DFT results

Calculations on MgMnPd<sub>6</sub>(100) (space group I4mm, tetragonal) (9.7 Å film) with PBEsol yield a density of states within about 0.2 eV of the Fermi level of 0.946 states/eV per atom, a spin polarisation near the Fermi level of 7.38 % and a largest spin moment on one atom of 4.104 μB.

Calculations on laurionite-type HPbOI(010) (4.2 Å film) with vdW-DF-C09 yield an ionization potential of 5.40 eV.

With PBEsol, we obtain for KBiS<sub>2</sub>(10-10) (space group P-3m1, trigonal) (10.5 Å film) a surface energy of 0.34 J/m2.

Calculations on the (10-10) surface of Ni2AuIn (space group P6mm) (14.6 Å film) with HSEsol (remark: doubtful: it includes the strain energy of another functional's geometry) yield a surface energy of 1.27 J/m2.

Calculations on Cs₂ThI₆ (space group P3̄m1, #164) with r²SCAN yield a volume of 49.5 Å³/atom.

With r²SCAN+rVV10, we obtain for the (10-10) surface of Nb2V3Fe (space group P63/mmc) (4.3 Å film) a surface energy of 3.15 J/m2.

With r²SCAN, we obtain for a neutral Rh vacancy (V<sub>Rh</sub>) (6-fold site) in Rh<sub>5</sub>GaS<sub>8</sub> (space group I-4m2, tetragonal) (28-atom cell) a mean outward shift of the defect site's first shell of neighbours of 0.036 Å and a largest shift of a host atom of 0.201 Å.

Calculations on a substitutional Te impurity at the P site (Te<sub>P</sub>) (site 1 of 2) in BaGe<sub>7</sub>P<sub>12</sub> (space group R-3, rhombohedral) (1 in 24) with MS0 (remark: doubtful: it includes the strain energy of another functional's geometry) yield a substitution energy of 1.62 eV.

Calculations on Fe<sub>4</sub>PtNi<sub>3</sub> (space group P4/mmm, tetragonal) with r²SCAN yield a density of states within about 0.4 eV of the Fermi level of 0.634 states/eV per atom, a spin polarisation near the Fermi level of -56.19 % and a largest spin moment on one atom of 3.038 μB.

Calculations on Cd<sub>2</sub>ZnHgSe<sub>2</sub>Te<sub>2</sub> (space group Cm, monoclinic) with WC (remark: doubtful: it includes the strain energy of another functional's geometry) yield an energy of mixing from CdZnSeTe and CdHgSeTe in the R3m structure of -1.456 meV/atom.

Calculations on Ca<sub>2</sub>Sn<sub>2</sub>AsP(110) (space group P4mm, tetragonal) (8.9 Å film) with BEEF-vdW (remark: doubtful: the k-mesh, or the interpolation on it, may be too coarse) yield a work function of 3.81 eV.

Calculations on the (110) surface of CoNi5 (space group P4/mmm) (5.2 Å film) with HSE12 (remark: doubtful: the run may have ended in a false, metastable or unconverged electronic or spin state) yield a magnetic moment of 1.09 μB/atom.

With HSE06, we obtain for Y<sub>2</sub>S<sub>2</sub>Te (space group Immm, orthorhombic) a calculated band gap of 2.64 eV.

Calculations on a substitutional W impurity at the Ti site (W<sub>Ti</sub>) in Sn<sub>2</sub>TiO<sub>4</sub> (space group P4<sub>2</sub>/mbc, tetragonal) (1 in 4) with HSE06 (remark: doubtful) yield a net spin moment of the cell of 0.000 μB.

With vdW-DF2, we obtain for a neutral Se vacancy (V<sub>Se</sub>) (site 3 of 5) in ordered ZnS<sub>0.125</sub>Se<sub>0.875</sub> (space group Cm, monoclinic) (32-atom cell, from the pure elements) (remark: doubtful: it includes the strain energy of another functional's geometry) a formation energy of 2.20 eV.

With r²SCAN, we obtain for HfPtSi<sub>2</sub> (space group Pmn2<sub>1</sub>, orthorhombic) a volume of 15.4 Å³/atom.

Calculations on NaRaAgAs<sub>2</sub> (space group F222, orthorhombic) with r²SCAN yield a bulk modulus of 45 GPa.

Calculations on perovskite InCrO<sub>3</sub>(100) (10.7 Å film) with optB88-vdW (remark: not the ground state) yield an ionization potential of 4.94 eV.

When undoped CuAlTe2 (I-42d) is measured, the band gap is 2.06 eV. Calculations on a substitutional Ta impurity at the Al site (Ta<sub>Al</sub>) in CuAlTe<sub>2</sub> (space group I-42d, tetragonal) (1 in 8) with r²SCAN yield a calculated widest gap near the Fermi level of 0.720 eV and a calculated gap between filled and empty levels of 0.720 eV.

With HSE06, we obtain for a (100) thin film of BaZn<sub>2</sub>InSn (about 9 Å thick (on the ordered crystal's own axes), with Ga for the outermost In) a density of states within about 0.2 eV of the Fermi level of 0.293 states/eV per atom.

Calculations on a neutral Ca vacancy (site 3 of 4) in Ca7Sn2GeN2 (space group Cmmm) (24-atom cell) with PBEsol yield a density of states within about 0.4 eV of the Fermi level of 0.420 states/eV per atom.

With PBEsol, we obtain for V<sub>4</sub>CrMn<sub>3</sub>(110) (space group P4/mmm, tetragonal) (8.0 Å film) a surface energy of 3.42 J/m2.

Calculations on the (010) surface of TaNbW6 (space group Imm2) (11.2 Å film) with HSE12s yield a work function of 4.84 eV.

Calculations on Cs<sub>2</sub>PdSb<sub>2</sub>(010) (space group Cmcm, orthorhombic) (22.6 Å film) with LDA yield an electron affinity of 1.86 eV.

Calculations on a substitutional Mn impurity at the Ir site (Mn<sub>Ir</sub>) (14-fold site) in Zr<sub>3</sub>Ir<sub>4</sub> (space group R-3, rhombohedral) (1 in 16) with PBEsol yield a density of states within about 0.4 eV of the Fermi level of 0.664 states/eV per atom, a spin polarisation near the Fermi level of -4.00 %, a net spin moment of the cell of 4.496 μB and a largest spin moment on one atom of 3.727 μB.

Calculations on Sn<sub>2</sub>HgBi<sub>2</sub>(100) (space group P4/mbm, tetragonal) (12.9 Å film) with HSE06 (remark: doubtful: it includes the strain energy of another functional's geometry) yield a surface energy of 0.21 J/m2.

With r²SCAN, we obtain for Ti<sub>6</sub>Mo<sub>2</sub>AlCo<sub>3</sub> (space group Cmmm, orthorhombic) a volume of 14.6 Å³/atom.

With HSE06+D3(BJ), we obtain for a neutral Nb-on-V antisite in VNbO4 (space group P-6m2) (24-atom cell) a density of states within about 0.4 eV of the Fermi level of 0.154 states/eV per atom, a spin polarisation near the Fermi level of -34.41 %, a net spin moment of the cell of 7.827 μB and a largest spin moment on one atom of 1.122 μB.

With PBEsol, we obtain for HfTiMnRh (space group P4mm, tetragonal) an elastic Debye temperature of 369.9 K.

With PBEsol, we obtain for SrAg<sub>3</sub>Al<sub>2</sub> (space group P6/mmm, hexagonal) a density of states within about 0.4 eV of the Fermi level of 0.450 states/eV per atom.

With r²SCAN, we obtain for BaSrPdGa(11-20) (space group R3m, rhombohedral) (6.7 Å film) a surface energy of 0.58 J/m2.

Calculations on a neutral S vacancy in Ga2SSe2 (space group Cc) (30-atom cell, from the pure elements) with PET-OMat-S+D3(BJ) (machine-learned potential) yield a formation energy of 1.76 eV.